Calculated properties

[DD-PBE0 on HSE06 geometries] 4H-SiC [P6_3mc], vanadium dopant on a Si site neighboring a C self-interstitial, 4H polytype, charge 0, spin 1/2, on the quasi-cubic site of Si, about Cs symmetry, nucleus: Si with 4 C at 1.86 to 1.90 Å, 3.11 Å from the atom with the most spin, mean of 2 alike: Voronoi atomic spin population ρ = 0.007 electrons
[PBEsol on HSE06 geometries] GaP, Cd dopant on a Ga site neighboring a Cd dopant on a Ga site (Cd_{Ga}–Cd_{Ga}), charge -1, spin 1/2, about C2v symmetry, nucleus: P with 3 Ga at 2.33 to 2.35 Å and 1 Cd at 2.53 Å, 3.92 Å from the atom with the most spin, mean of 2 alike: Voronoi atomic spin population ρ = 0.103 electrons
[PBEsol on HSE06 geometries] hafnon (HfSiO4), F dopant on an O site neighboring a Ti dopant on a Hf site (F_{O}–Ti_{Hf}), charge -1, spin 1, about Cs symmetry, nucleus: Si with 4 O at 1.61 to 1.64 Å, 3.61 Å from the atom with the most spin: Voronoi atomic spin population ρ = 0.004 electrons
[r2SCAN on HSE06 geometries] baddeleyite-type HfO2, Ti dopant on a Hf site neighboring an O self-interstitial (Ti_{Hf}–O_{i}), charge -1, spin 1/2, about C1 symmetry, nucleus: Hf with 8 O at 2.05 to 2.33 Å, 2.12 Å from the atom with the most spin (remark: this charge is never the stable one): Voronoi atomic spin population ρ = -0.014 electrons
[DD-PBE0 on HSE06 geometries] beta-Si3N4, Re dopant on a Si site (Re_{Si}), charge +2, spin 1/2, about Cs symmetry, nucleus: Si with 4 N at 1.71 to 1.77 Å, 3.05 Å from the atom with the most spin: Voronoi atomic spin population ρ = 0.012 electrons
[r2SCAN on HSE06 geometries] ordered Hf0.5Zr0.5O2 [Pc], Y dopant on a Zr site neighboring a H interstitial (Y_{Zr}–H_{i}), polar orthorhombic phase, Hf and Zr in alternate (001) planes, charge -1, spin 1/2, about C1 symmetry, nucleus: Hf with 7 O at 2.04 to 2.28 Å and 1 H at 2.40 Å, 3.38 Å from the atom with the most spin (remark: this charge is never the stable one): Voronoi atomic spin population ρ = 0.029 electrons
[HSE] monoclinic ZrO2, Ga dopant on a Zr site neighboring a Hf dopant on a Zr site (Ga_{Zr}–Hf_{Zr}), charge 0, spin 1/2, about C1 symmetry, nucleus: Hf with 7 O at 2.04 to 2.27 Å, part of the defect, 5.76 Å from the atom with the most spin (remark: a lower, rearranged state exists): Voronoi atomic spin population ρ = 0.000 electrons
[r2SCAN on HSE06 geometries] Si, substitutional S dopant neighboring a N interstitial (S_{Si}–N_{i}), charge 0, spin 1/2, about Cs symmetry, nucleus: Si with 1 S at 2.34 Å and 3 Si at 2.34 to 2.36 Å, with the most spin, mean of 2 alike (remark: the cell is far too small for this state): Voronoi atomic spin population ρ = 0.087 electrons
[DD-PBE0 on HSE06 geometries] quartz (SiO2) [P3_221], S dopant on an O site neighboring an O self-interstitial (S_{O}–O_{i}), charge +1, spin 1/2, about C1 symmetry, nucleus: Si with 3 O at 1.57 to 1.59 Å and 1 S at 2.17 Å, 2.17 Å from the atom with the most spin: Voronoi atomic spin population ρ = 0.003 electrons
[DD-PBE0 on HSE06 geometries] wurtzite GaN [P63mc], Mn on Ga's site next to Si on Ga's site, charge 0, spin 5/2, about Cs symmetry, nucleus: Mn with 4 N at 2.07 to 2.13 Å, part of the defect and with the most spin: Voronoi atomic spin population ρ = 4.534 electrons
[HSE] hexagonal La2O3, F dopant on an O site neighboring a Si dopant on a La site (F_{O}–Si_{La}), charge +1, spin 1/2, on the O site with 6 La at a mean 2.73 Å, about C1 symmetry, nucleus: La with 7 O at 2.34 to 2.79 Å, 3.85 Å from the atom with the most spin (remark: this charge is never the stable one; the cell is far too small for this state): Voronoi atomic spin population ρ = 0.005 electrons, d contribution to the site's PAW-sphere spin magnetisation = 0.003 electrons, N_f↑ − N_f↓ in the atom's PAW sphere = 0.002 electrons
[DD-PBE0 on HSE06 geometries] C [Fd-3m], substitutional Se dopant (Se_{C}), charge +1, spin 1/2, about Cs symmetry, nucleus: Se with 4 C at 1.79 to 1.84 Å, part of the defect and with the most spin: Voronoi atomic spin population ρ = 0.252 electrons